First-principles data

## Ba2Mg3H10 (C2/m)
DFT-r2SCAN results
highest lattice vibrational frequency: 1425 cm⁻¹
mean vibrational frequency: 662 cm⁻¹
Debye characteristic temperature from the first moment of the phonon spectrum: 1270 K
widest gap in the phonon density of states: 16 cm⁻¹
E$_{ZPE}$: 123.1 meV/atom
heat capacity per unit mass at constant volume and 298 K: 0.528 kJ/(kg K)

## Y$_5$ScN$_6$ (C2/m)
DFT-HSE06 results
electronic part of the relative permittivity (ε$_{el}$): 8.11
real part of the refractive index: 2.85
refractive index anisotropy (Δn): 0.006
below-bandgap Fresnel reflectance: 0.231
electronic dipole polarizability: 28.5 Å³ per formula unit

## rock salt KBr (Fm$\bar{3}$m)
r2SCAN+rVV10 results
K root mean square displacement (1D RMSD) at 298 K: 0.163 angstrom
Br root mean square displacement (1D RMSD) at 298 K: 0.161 angstrom

## perovskite KMgF$_3$
DFT-r2SCAN results
average phonon frequency of the K atoms: 144 cm⁻¹
average phonon frequency of the Mg atoms: 356 cm⁻¹
average phonon frequency of the F atoms: 276 cm⁻¹

## SrSc$_2$O$_4$ (Fd$\bar{3}$m), mobile holes (h⁺)
r2SCAN+SOC results
maximum S²σ/τ at room temperature: 36 ×10¹⁰ W/(m K² s)
maximum S²σ/τ at 600 K: 53 ×10¹⁰ W/(m K² s)
maximum S²σ/τ at 900 K: 54 ×10¹⁰ W/(m K² s)

## CoUS3 (Pnma)
PBEsol+U results
electronic part of the relative permittivity (ε$_{el}$): 16.0
lattice contribution to the static dielectric constant: 12.7
real part of the refractive index: 4.00
refractive index anisotropy (Δn): 0.045
below-bandgap Fresnel reflectance: 0.360
electronic dipole polarizability: 17.8 Å³ per formula unit

## Ca$_2$MgTeO$_6$ (P2$_1$/c), 300 K
DFT-r2SCAN results
lattice thermal conductivity κ$_L$ in the a direction: 6.2 W/(m K)
lattice thermal conductivity along [010]: 5.8 W/(m K)
κ$_L$,c: 6.5 W/(m K)

## CdIn$_2$GeN$_4$ (I$\bar{4}$2m), electrons in the conduction band
HSE06+SOC results
Seebeck coefficient α for a doping density of 1e+18/cm³ at room temperature: -221 μV K⁻¹
Seebeck coefficient α for a doping density of 1e+19/cm³ at room temperature: -75 μV K⁻¹
Seebeck coefficient α for a doping density of 1e+20/cm³ at room temperature: -22 μV K⁻¹

## Sc$_3$As$_2$Te (P6$_3$/mmc)
DFT-r2SCAN results
SC transition temperature (mu star = 0.10): 0.00 K
SC transition temperature (mu star = 0.16): 0.00 K

## BaGeSiS$_4$ (P2$_1$/m)
r2SCAN+rVV10 results
Ba root mean square displacement (1D RMSD) at 298 K: 0.119 angstrom
Ge root mean square displacement (1D RMSD) at 298 K: 0.120 angstrom
Si root mean square displacement (1D RMSD) at 298 K: 0.106 angstrom
S root mean square displacement (1D RMSD) at 298 K: 0.124 angstrom

## Lu$_2$WO$_6$ (P2/c), electrons in the conduction band
r2SCAN+SOC results
remark: The electrons are so heavy that they may hop rather than move in bands, which the calculation assumes
Seebeck coefficient α for a doping density of 1e+18/cm³ at room temperature: -708 μV K⁻¹
Seebeck coefficient α for a doping density of 1e+19/cm³ at room temperature: -510 μV K⁻¹
Seebeck coefficient α for a doping density of 1e+20/cm³ at room temperature: -313 μV K⁻¹
Seebeck coefficient α for a doping density of 1e+21/cm³ at room temperature: -130 μV K⁻¹

## Ba5Ta4O15 (P-3m1)
DFT-r2SCAN results
temperature coefficient of the conduction band edge at room temperature (fixed lattice): -0.20 meV/K
CBM ZPR (fixed lattice): -217 meV
fixed-lattice ΔE$_{CBM}$(300 K): -246 meV

## AgZn2GaSe4 (I-42m)
r2SCAN+SOC results
σ/τ (undoped, 900 K): 0.0037 ×10¹⁸ per Ω m s

## α-Sr$_2$V$_2$O$_7$, electrons in the conduction band
HSE06+SOC results
remark: The electrons are so heavy that they may hop rather than move in bands, which the calculation assumes
Seebeck coefficient α for a doping density of 1e+18/cm³ at 900 K: -813 μV K⁻¹
Seebeck coefficient α for a doping density of 1e+19/cm³ at 900 K: -614 μV K⁻¹
Seebeck coefficient α for a doping density of 1e+20/cm³ at 900 K: -416 μV K⁻¹
Seebeck coefficient α for a doping density of 1e+21/cm³ at 900 K: -218 μV K⁻¹

## Zn$_3$InAlO$_6$ (R3m)
DFT-r2SCAN results
remark: signs depend on the cell's orientation
Pockels coefficient r$_{33}$: 0.89 pm/V
Pockels coefficient r$_{22}$: -0.23 pm/V
Pockels coefficient r$_{13}$: 0.10 pm/V
Pockels coefficient r$_{51}$: 0.07 pm/V

## Mg$_2$ZnMoN$_4$ (I$\bar{4}$2m)
DFT-r2SCAN results
Mg root mean square displacement (1D RMSD) at 298 K: 0.076 angstrom
Zn root mean square displacement (1D RMSD) at 298 K: 0.081 angstrom
Mo root mean square displacement (1D RMSD) at 298 K: 0.057 angstrom
N root mean square displacement (1D RMSD) at 298 K: 0.074 angstrom

## scheelite-type PbMoO$_4$, mobile holes (h⁺)
r2SCAN+SOC results
maximum S²σ/τ at room temperature: 25 ×10¹⁰ W/(m K² s)
maximum S²σ/τ at 600 K: 46 ×10¹⁰ W/(m K² s)
maximum S²σ/τ at 900 K: 58 ×10¹⁰ W/(m K² s)

## A-site-ordered spinel CuInCr$_4$S$_8$, 300 K
DFT-r2SCAN results
phonon thermal conductivity (κ$_{ph}$): 13 W/(m K)
isotopically pure κ$_{ph}$: 13 W/(m K)
phonon thermal conductivity κ$_{ph}$ in grains of size 100 nm: 5.3 W/(m K)
lattice component of thermal diffusivity: 6.3 mm²/s
isochoric heat capacity per unit volume: 2.00 MJ/(m³ K)
anharmonic linewidth/frequency (heat-capacity-weighted, %): 0.81

## CaSc$_2$Pd$_3$ (P4/mmm)
DFT-r2SCAN results
plasma energy ħω_p along a: 5.7 eV
plasma energy along the c axis: 5.4 eV

## Al$_2$SnO$_5$ (Cmcm)
DFT-r2SCAN results
nearest-neighbour Al–O distance: 1.81 angstrom
nearest-neighbour Sn–O distance: 1.97 angstrom

## Ca2VO3 (P-3m1)
r2SCAN+U results
average phonon frequency of the Ca atoms: 256 cm⁻¹
average phonon frequency of the V atoms: 237 cm⁻¹
average phonon frequency of the O atoms: 387 cm⁻¹

## CuAlSeS (I2$_1$2$_1$2$_1$)
DFT-r2SCAN results
highest lattice vibrational frequency: 454 cm⁻¹
highest LO phonon frequency at Γ: 454 cm⁻¹
mean vibrational frequency: 218 cm⁻¹
Debye characteristic temperature from the first moment of the phonon spectrum: 419 K
widest gap in the phonon density of states: 51 cm⁻¹
E$_{ZPE}$: 40.6 meV/atom

## Ba4Ir3TaO12 (R-3m), at 300 K
DFT-r2SCAN results
lattice thermal conductivity κ$_L$ in the a direction: 4.3 W/(m K)
lattice thermal conductivity along [010]: 4.3 W/(m K)
κ$_L$,c: 5.3 W/(m K)

## CaGd$_2$O$_4$ (Fd$\bar{3}$m)
DFT-r2SCAN results
nearest-neighbour Ca–O distance: 2.31 angstrom
nearest-neighbour Gd–O distance: 2.32 angstrom